At the LAK on r2SCAN geometries level, MgZnO2 (Pmc21) with Sb on 6.25% of the Mg sites (1.3×10²¹ cm⁻³) (ordered alloy, periodic array of neutral dopants, at the undoped r2SCAN lattice, site symmetry m, no spin-orbit coupling) (remark: the same calculation in HSE06 missed its lab check; another form is close in energy, and other methods may prefer it) shows a calculated carrier-induced bandgap shift at matched electron density (undoped host, uniform neutralising background) of -0.011 eV, a blue shift of the absorption edge of the undoped host at the same electron concentration in jellium of 1.085 eV, an optical mass of the pristine host at the same free-electron density with compensating jellium of 0.504 m_e and a Drude plasma frequency of the pristine host with the same electron concentration and a uniform compensating background of 1.90 eV.
At the TASK on r2SCAN geometries level, thallium-doped SiGe (F-43m) with a dopant concentration of 3.7×10²⁰ atoms/cm³ (1.56% of the silicon replaced) (ordered alloy, periodic array of neutral dopants, at the undoped r2SCAN lattice, no spin-orbit coupling) (remark: the same calculation in HSE06 missed its lab check) shows a calculated change in Eg on adding as many holes to the undoped host in jellium of 0.009 eV, a Drude effective mass of the pure host with as many valence-band holes on a homogeneous negative background of 0.273 m_e and an unscreened plasma frequency ħω_p (undoped host, same hole density, compensating jellium) of 1.36 eV.
At the LAK on r2SCAN geometries level, carbon-doped BP (F-43m) with a dopant concentration of 6.7×10²⁰ atoms/cm³ (1.56% of the boron replaced) (periodic array of neutral dopants, at the undoped r2SCAN lattice, no spin-orbit coupling) (remark: the same calculation in HSE06 missed its lab check) shows a calculated carrier-induced bandgap shift at matched electron density (undoped host, uniform neutralising background) of -0.005 eV, an optical mass of the pristine host at the same free-electron density with compensating jellium of 0.378 m_e and a Drude plasma frequency of the pristine host with the same electron concentration and a uniform compensating background of 1.56 eV.
According to TASK on r2SCAN geometries, MgZnO2 (Pmc21) with Si on 6.25% of the Zn sites (1.3×10²¹ cm⁻³) (ordered alloy, periodic array of neutral dopants, at the undoped r2SCAN lattice, no spin-orbit coupling) (remark: the same calculation in HSE06 missed its lab check) has a calculated carrier-induced bandgap shift at matched electron density (undoped host, uniform neutralising background) of -0.182 eV, a blue shift of the absorption edge of the undoped host at the same electron concentration in jellium of 1.354 eV, an optical mass of the pristine host at the same free-electron density with compensating jellium of 0.593 m_e and a Drude plasma frequency of the pristine host with the same electron concentration and a uniform compensating background of 2.48 eV.
At the r2SCAN meta-GGA level, carbon-doped GaP (F-43m) with a dopant concentration of 3.9×10²⁰ atoms/cm³ (1.56% of the phosphorus replaced) (periodic array of neutral dopants, at the undoped r2SCAN lattice, no spin-orbit coupling) (remark: the same calculation in HSE06 missed its lab check) shows a calculated change in Eg on adding as many holes to the undoped host in jellium of 0.012 eV, a Drude effective mass of the pure host with as many valence-band holes on a homogeneous negative background of 0.441 m_e and an unscreened plasma frequency ħω_p (undoped host, same hole density, compensating jellium) of 1.10 eV.
At the HSE06 on r2SCAN geometries level, Si-doped GaAlAs₂ (P-4m2, 1.4×10²¹ cm⁻³, 12.5% of Al sites substituted) (ordered alloy, periodic array of neutral dopants, at the undoped r2SCAN lattice, no spin-orbit coupling) (remark: this method missed its lab check) shows a calculated carrier-induced bandgap shift at matched electron density (undoped host, uniform neutralising background) of -0.018 eV.
At the LAK on r2SCAN geometries level, Zn2SnO4 (P4122) with Hf on 3.12% of the Zn sites (7.7×10²⁰ cm⁻³) (periodic array of neutral dopants, site beside 6 O, at the undoped r2SCAN lattice, no spin-orbit coupling) (remark: the same calculation in HSE06 missed its lab check) shows a calculated carrier-induced bandgap shift at matched electron density (undoped host, uniform neutralising background) of -0.008 eV, a blue shift of the absorption edge of the undoped host at the same electron concentration in jellium of 1.353 eV, an optical mass of the pristine host at the same free-electron density with compensating jellium of 0.465 m_e and a Drude plasma frequency of the pristine host with the same electron concentration and a uniform compensating background of 2.14 eV.
At the TASK on r2SCAN geometries level, Si-substituted cubic BN (F-43m) ([Si] = 1.3×10²¹ cm⁻³, 1.56% of B sites) (periodic array of neutral dopants, at the undoped r2SCAN lattice, no spin-orbit coupling) (remark: the same calculation in HSE06 missed its lab check) shows a calculated carrier-induced bandgap shift at matched electron density (undoped host, uniform neutralising background) of -0.031 eV, an optical mass of the pristine host at the same free-electron density with compensating jellium of 0.396 m_e and a Drude plasma frequency of the pristine host with the same electron concentration and a uniform compensating background of 2.15 eV.
According to HSE06 on r2SCAN geometries, P6_3mc InN with a substitutional Si_In concentration of 8.9×10²⁰ cm⁻³ (2.78% of In sites) (periodic array of neutral dopants, at the undoped r2SCAN lattice, no spin-orbit coupling) (remark: this method missed its lab check) has a calculated carrier-induced bandgap shift at matched electron density (undoped host, uniform neutralising background) of -0.088 eV, a blue shift of the absorption edge of the undoped host at the same electron concentration in jellium of 1.678 eV, an optical mass of the pristine host at the same free-electron density with compensating jellium of 0.381 m_e and a Drude plasma frequency of the pristine host with the same electron concentration and a uniform compensating background of 1.80 eV.
According to r2SCAN meta-GGA, ZnSe (F-43m) with Al on 6.25% of the Zn sites (1.4×10²¹ cm⁻³) (periodic array of neutral dopants, at the undoped r2SCAN lattice, no spin-orbit coupling) (remark: the same calculation in HSE06 missed its lab check) has a calculated carrier-induced bandgap shift at matched electron density (undoped host, uniform neutralising background) of -0.029 eV.
At the LAK on r2SCAN geometries level, P6_3mc ZnO with a substitutional Mo_Zn concentration of 5.9×10²⁰ cm⁻³ (1.39% of Zn sites) (periodic array of neutral dopants, at the undoped r2SCAN lattice, site symmetry 3m, no spin-orbit coupling) (remark: the same calculation in HSE06 missed its lab check) shows a calculated carrier-induced bandgap shift at matched electron density (undoped host, uniform neutralising background) of -0.009 eV, a blue shift of the absorption edge of the undoped host at the same electron concentration in jellium of 1.314 eV, an optical mass of the pristine host at the same free-electron density with compensating jellium of 0.469 m_e and a Drude plasma frequency of the pristine host with the same electron concentration and a uniform compensating background of 1.86 eV.
According to HSE06 on r2SCAN geometries, hexagonal GaN (P63mc) with Hf substituting for 6.25% of the Ga atoms (2.7×10²¹ cm⁻³) (periodic array of neutral dopants, at the undoped r2SCAN lattice, no spin-orbit coupling) (remark: this method missed its lab check) has a calculated carrier-induced bandgap shift at matched electron density (undoped host, uniform neutralising background) of -0.260 eV, a blue shift of the absorption edge of the undoped host at the same electron concentration in jellium of 2.071 eV, an optical mass of the pristine host at the same free-electron density with compensating jellium of 0.590 m_e and a Drude plasma frequency of the pristine host with the same electron concentration and a uniform compensating background of 2.53 eV.
According to TASK on r2SCAN geometries, Ge (Fd-3m) doped with 0.781 at.% substitutional Cd (3.4×10²⁰ cm⁻³) (periodic array of neutral dopants, at the undoped r2SCAN lattice, no spin-orbit coupling, conduction band edge taken at L) (remark: the same calculation in HSE06 missed its lab check; the band edge that is followed isn't the host's outermost in this method) has a calculated change in Eg on adding as many holes to the undoped host in jellium of 0.008 eV.
At the TASK on r2SCAN geometries level, rutile GeO2 (P42/mnm) with Sb on 2.08% of the Ge sites (7.5×10²⁰ cm⁻³) (periodic array of neutral dopants, at the undoped r2SCAN lattice, no spin-orbit coupling) (remark: the same calculation in HSE06 missed its lab check) shows a calculated carrier-induced bandgap shift at matched electron density (undoped host, uniform neutralising background) of -0.006 eV, a blue shift of the absorption edge of the undoped host at the same electron concentration in jellium of 0.987 eV, an optical mass of the pristine host at the same free-electron density with compensating jellium of 0.427 m_e and a Drude plasma frequency of the pristine host with the same electron concentration and a uniform compensating background of 1.55 eV.